DFT results

At the r2SCAN molecular dynamics level, one impact of a neutral 50 eV Ar atom on clean Mo(110) (incident at 75° from the normal, on a line that passes 1.83 Å from Mo at the top and 1.43 Å from Mo at the top, slab at 0 K) (remark: one trajectory, not a mean) shows an exit angle of the scattered Ar from the surface normal of 74 deg and an angle through which the reflected Ar projectile is deflected from its original direction of 31 deg.